Computed values

| Crystal | Space group | Case | Method | Remark | Result | lab value |
|---|---|---|---|---|---|---|
| MgCdZn2Te4 | P3m1 | - | PBE | - | mean electron mass 0.09 m_e | - |
| B27 titanium monosilicide | - | -0.8% uniaxial strain along [010] | PET-OMat-S (machine-learned potential) | - | volume 14.9 Å³/atom | - |
| ordered Sn0.25Ge0.75 | #160 | - | GFN1-xTB (tight binding) | - | volume 26.2 Å³/atom | - |
| ordered Sn0.25Si0.75 | #156 | +3.6% uniaxial strain along [1-100] | GFN1-xTB (tight binding) | without LO-TO splitting | top optical phonon 443 cm-1 | - |
| PtCu2Co2 intermetallic | #160 | - | PET-OMat-S (machine-learned potential) | - | shear modulus (Hill average) 76.50 GPa; Young's modulus (Hill average) 200.6 GPa; elastic constant C11 324.0 GPa; elastic constant C12 131.1 GPa; elastic constant C13 100.2 GPa; elastic constant C33 288.9 GPa | - |
| ScSbSeTe2 | #8 | - | PET-MAD-S 1.6+D3(BJ) (machine-learned potential) | - | bulk modulus 37 GPa | - |
| ordered W0.25Mo0.75Se2 | #25 | +2.4% shear strain between [100] and [010] | GFN1-xTB (tight binding) | - | hole mass (harmonic mean over directions) 0.968 m_e; energy relative to the unstrained cell 0.285 meV/atom; shear stress 0.190 GPa | - |
| LaAlO3 (lanthanum aluminium oxide) | #74 | - | PBEsol | - | lattice constant a 5.339 Å; lattice constant b 7.538 Å; lattice constant c 5.362 Å; density 6.583 g/cm³; mean distance to the nearest neighbour 2.010 Å; shortest distance from Al to its first shell of neighbours 1.899 Å | LaAlO3 (perovskite, R-3c): density = 6.532 g/cm³ (from unit-cell volume) |